Calculated properties

Task: estimate the SevenNet-0 (machine-learned potential) result for SrZn2O3 in Immm.
Answer: heat of formation -1.86 eV atom⁻¹

Q: What does SOGGA give for Fe₃Rh₂ in I4/mmm?
A: The density of states N(E) averaged over approximately EF ± 0.2 eV is 0.996 states/eV per atom, the spin polarization around the Fermi energy is -45.15 % and the maximum spin magnetic moment on a single atom is 3.077 μ_B.

Task: estimate the PET-OMat-S (machine-learned potential) result for AlCu₂Ag in Pmm2.
Answer: heat of formation -0.07 eV atom⁻¹

Q: What does HSE06 give for Zn₄SiGeO₈ in F-43m?
A: The calculated Eg (direct) is 3.941 eV.

Q: What does PBEsol give for Ti4WCu3 in P4/mmm?
A: The density is 8.115 g/cm3, the mean NN distance is 2.655 Å, the lattice parameter a is 3.113 Å and the average nearest-neighbor distance at the 8-coordinate W site is 2.665 Å.

Task: estimate the rVV10 result for LiRuBi2O6 in R3 (remark: not the ground state).
Answer: V/N 13.0 Å³ per atom

Task: estimate the r²SCAN result for BeCN₂ in I-42d (under 3 GPa pressure).
Answer: V/N 9.1 Å³ per atom

Task: estimate the PBEsol result for Mn3Fe2RuNi3Ga3 in Imm2.
Answer: V/N 11.7 Å³ per atom